DFT results

Calculations on ZrAu6Al in P4/mmm with DFT-PBEsol yield an average DOS within approximately ±0.2 eV of the Fermi level of 0.575 states/eV per atom.
With AM05, we obtain for TiGa2 in Cmmm (+2.4% uniaxial strain along [010], other dimensions held) an average DOS within approximately ±0.2 eV of the Fermi level of 0.437 states/eV per atom.
With PBEsol+D3, we obtain for MgSnCl6 in P312 a volume per atom of 22 Å³ per atom.
Calculations on monoclinic tin sulfide (Sn6S5) in #12 (+0.8% uniaxial strain along [001]) with DFT-PBEsol yield a volume per atom of 24 Å³ per atom.
With PBEsol+SOC, we obtain for cubic MnFe15 intermetallic in #221 a magnetic moment of 2.2 μ_B/atom.
Calculations on hexagonal TiFe6Ge4Si2 in #191 (-1.5% uniaxial strain along [1-100]) with DFT-PBEsol (remark: doubtful) yield a length of lattice vector a of 4.830 Å, a c-axis length of 7.817 Å, a ρ of 7.595 g/cm^3, a mean NN distance of 2.413 Å, a smallest first-neighbour distance of silicon of 2.346 Å and a maximum distance from Si to its first-shell neighbors of 2.355 Å.
Calculations on cubic aluminum tin tantalum oxide (AlSn2TaO6) in #225 with DFT-PBEsol (remark: without LO-TO splitting) yield an ω_max(Γ) of 844 cm⁻¹.
Calculations on orthorhombic Mo3MnIr4 intermetallic in #65 with DFT-PBEsol yield a volume per atom of 14 Å³ per atom.